Computed values

LaNiCoSn2 (P4/nmm) by PBEsol -> formation energy -0.51 eV atom⁻¹
TiV3Co4Ge4 (Pm) by PBEsol -> formation energy -0.46 eV atom⁻¹
Zr2TiWSi4 (Pm) by r2SCAN -> V/N 15.9 Å³ per atom
CuNbMo14 (Cmmm) by PBEsol -> near-Fermi-level density of states (DOS, window half-width ≈ 0.4 eV) 0.682 states/eV per atom
CoPd4Ni2Cu (P4mm) by HSE06 (remark: doubtful: it includes the strain energy of another functional's geometry) -> formation energy -0.21 eV atom⁻¹
SiN2 (Pa-3), +1.2% biaxial strain in the (001) plane by r2SCAN (remark: doubtful) -> harmonic average of the effective mass of holes over crystal directions 0.722 m₀
CrPd3 (I4/mmm), -2.4% biaxial strain in the (001) plane, other dimensions held by SevenNet-l3i5 (machine-learned potential) -> energy relative to the unstrained structure 18.07 meV atom⁻¹, average in-plane stress (tensile positive) -8.673 GPa
Ca2BiI (P3m1) by PET-OMat-S+D3(BJ) (machine-learned potential) -> V/N 39.0 Å³ per atom
MgHf4TiNi6 (Imm2), (001) biaxial strain, ε = -0.5% by PBEsol -> V/N 14.9 Å³ per atom
Ti2RuSi2 (P4/mbm), -2.4% uniaxial strain along [100], other dimensions held by HLE17 -> near-Fermi-level density of states (DOS, window half-width ≈ 0.2 eV) 0.623 states/eV per atom
MgHg2Zn3Te6 (P3m1) by r2SCAN -> formation energy -0.49 eV atom⁻¹
Au4AgGa (Cmmm) by HSE12 (remark: doubtful: it relaxed to a cell whose proportions differ from the given one's by over 8%) -> calculated energy band gap 0.00 eV
Mn4PAs3 (Pm), under uniaxial strain of +2.4% in the [001] direction by PBEsol+DMFT -> maximum PM-phase persistent d-shell moment 1.476 μ_B, max. d-shell μ_inst 2.345 μ_B, quasiparticle mass enhancement 1/Z 2.953
UCo4Ga (F-43m) by HSE06 -> calculated energy band gap 0.00 eV
Ti2CoPd (P4/mmm) by EAM (force field) -> incompressibility 136 GPa
HfZrMoSe6 (R3) by r²SCAN+D3(BJ) -> density 6.486 g/cm³, average distance from each atom to its closest neighbor 2.618 angstrom, unit cell dimension a 6.346 angstrom, lattice constant c 18.48 angstrom, mean distance between the molybdenum site and the 6 closest atoms 2.606 angstrom
Li2AlGaTe4 (Pc) by GAM -> effective mass of electrons 0.30 m₀
C4H9NO4Se (Pc), (001) biaxial strain, ε = +1.6% by r²SCAN+D3(BJ) -> unit cell dimension a 7.234 angstrom, length of lattice vector b 4.927 angstrom, lattice constant c 11.94 angstrom, density 1.906 g/cm³, average distance from each atom to its closest neighbor 1.153 angstrom, d_min(H–first shell) 1.023 angstrom
KGaBr6 (P1), on the lattice of RbGaBr6 by HSEsol -> calculated smallest valence-to-conduction band gap at the same k-point 3.432 eV
W2CoAl3 (R-3m) by v2-sregTM -> near-Fermi-level density of states (DOS, window half-width ≈ 0.2 eV) 0.301 states/eV per atom
W4Se5Te3 (Cm), under uniaxial strain of +3.6% in the [010] direction by r²SCAN+D3(BJ) -> d_max from Te to its first coordination shell 2.730 angstrom, average transverse strain -0.702 %
Ti3Br2Cl4 (P3m1) by r²SCAN+D3(BJ) -> effective mass of electrons 1.41 m₀
Rb4HClBr2 (P2/m) by DD-RSH-CAM -> calculated smallest valence-to-conduction band gap at the same k-point 6.619 eV
CaCrRh2 (P4/mmm), at p = 12 GPa by OFR2 -> near-Fermi-level density of states (DOS, window half-width ≈ 0.2 eV) 0.613 states/eV per atom, mean magnitude of the group velocity on the Fermi surface 3.890 10⁵ m/s, DOS spin polarization near E_F 30.00 %, maximum local spin moment 2.061 μ_B
Ag2GeTe3 (Cmc2_1), (100) biaxial strain, ε = -1.5% by HSE06 -> unit cell dimension a 13.58 angstrom, length of lattice vector b 7.642 angstrom, lattice constant c 7.179 angstrom, density 5.984 g/cm³, average distance from each atom to its closest neighbor 2.637 angstrom, d_min(Te–first shell) 2.555 angstrom
TiCuSiP (P4/nmm) by MS2 (remark: doubtful: it includes the strain energy of another functional's geometry) -> formation energy -0.53 eV atom⁻¹
SrNbNO2 (Ima2), at p = 5 GPa by HSE06 -> V/N 12.9 Å³ per atom
RhPd8 (I4/mmm), (001) biaxial strain, ε_∥ = +2.25%, ε_⊥ = 0 by r2SCAN (remark: doubtful) -> energy relative to the unstrained structure 17.77 meV atom⁻¹
Zn2P2O7 (P21/c) by PBEsol+U -> harmonic average of the effective mass of holes over crystal directions 1.549 m₀
Mn6ZnSn (Pm), at 8 GPa by PBEsol -> d_max from Zn to its first coordination shell 2.652 angstrom, volume change -5.255 %
TaMnAl2 (P4/mmm) by LDA (remark: doubtful) -> mean magnitude of the group velocity on the Fermi surface 3.209 10⁵ m/s
GaS (R-3m), (10-10) biaxial strain, ε = +1% by rev-vdW-DF2 -> effective mass of electrons 0.19 m₀